{"formula": "Ta4N3", "sg": "I4/mmm", "case": "dissolved Mo, an ordered alloy, rich limits set by the pure elements or spontaneous vacancies, ignoring other compounds", "xc": "PBEsol on r²SCAN geometries", "remark": "the same calculation in r2SCAN missed its lab check", "activation energy for Ta-vacancy-mediated diffusion at equilibrium under Ta-rich conditions, referenced to the most stable site [eV]": 5.63, "activation energy for Ta-vacancy-mediated diffusion at equilibrium under N-rich conditions, referenced to the most stable site [eV]": 4.62}
{"formula": "Ta2N", "sg": "P-31m, No. 162", "case": "Mn impurity, rich limits from the elemental reference phases or the onset of spontaneous vacancy formation, neglecting secondary compound phases", "xc": "RPBE on r²SCAN geometries", "remark": "the same calculation in r2SCAN missed its lab check", "activation energy for Ta-vacancy-mediated diffusion at equilibrium under Ta-rich conditions, referenced to the most stable site [eV]": 5.10, "activation energy for Ta-vacancy-mediated diffusion at equilibrium under N-rich conditions, referenced to the most stable site [eV]": 3.93}